Calculated properties

PBEsol + non-self-consistent spin-orbit coupling on rescaled r²SCAN geometries predicts that a free-standing 1.91 nm thick (110) film of ZrSi2 (space group Cmcm) (32 atomic layers, both faces Si-terminated and cut 0.37 Å above the next Si layer, 300 K, current along [1-10]) (remark: not checked against measurements) has a width-normalized ballistic conductance at ΔEF = -0.2 eV of 3.28 G₀/nm, a width-normalized ballistic conductance at ΔEF = -0.1 eV of 4.04 G₀/nm, a width-normalized ballistic conductance at ΔEF = +0.1 eV of 3.67 G₀/nm and a width-normalized ballistic conductance at ΔEF = +0.2 eV of 4.07 G₀/nm. RPBE on rescaled r²SCAN geometries gives a free-standing 0.57 nm thick (001) film of TaP (space group I41md) (4 atomic layers, unlike faces with the top one Ta-terminated, with 9 O atoms/nm² adsorbed in an ordered layer on the top face, 300 K, current along the more conductive in-plane <100> axis) (remark: not checked against measurements) a ballistic Landauer conductance per width of 4.03 G₀/nm, a G_ballistic/A of 0.544 ×10¹⁵ S/m², a ballistic conductance per unit area normalised by its bulk value of 10.8 and a σ/σ_bulk in the constant relaxation time approximation with τ = τ_bulk of 11.4.